First-principles data

Crystal  Symmetry  Case  Theory  Result
orthorhombic Zn3BeS2Se2  Amm2, no. 38  -  r²SCAN  lowest optical phonon at the zone centre (negative if imaginary) 64.02 cm⁻¹; mean lattice thermal conductivity at 300 K 13.62 W/(m K); mean lattice thermal conductivity at 300 K with a single isotope of each element 14.29 W/(m K)
tetragonal InAgCa2  P4/mmm, no. 123  -  PET-MAD-S 1.6 (machine-learned potential)  lowest optical phonon at the zone centre (negative if imaginary) 76.74 cm⁻¹
Mn2CoGa  F-43m  -  SevenNet-l3i5 (machine-learned potential)  lowest optical phonon at the zone centre (negative if imaginary) 18.59 cm⁻¹
NaYW2O8  I-4  -  r²SCAN  lowest optical phonon at the zone centre (negative if imaginary) 84.26 cm⁻¹
monoclinic CaSrO4  C2, no. 5  -  GGA-PBEsol  lowest optical phonon at the zone centre (negative if imaginary) 130.7 cm⁻¹; mean electronic relative permittivity 3.439; mean lattice thermal conductivity at 300 K 5.125 W/(m K); mean lattice thermal conductivity at 300 K with a single isotope of each element 5.143 W/(m K); long-wavelength refractive index (mean over directions) 1.854
CaYZn2Ge2  P-3m1  -  r²SCAN  lowest optical phonon at the zone centre (negative if imaginary) 82.24 cm⁻¹
cubic SnCuSc2  F-43m, no. 216  -  PET-MAD-S 1.6 (machine-learned potential)  lowest optical phonon at the zone centre (negative if imaginary) 86.83 cm⁻¹
rhombohedral Zn3Mg2S4Te  R3m, no. 160  (0001) plane strained biaxially by +1.5%  HSE  lowest optical phonon at the zone centre (negative if imaginary) 32.58 cm⁻¹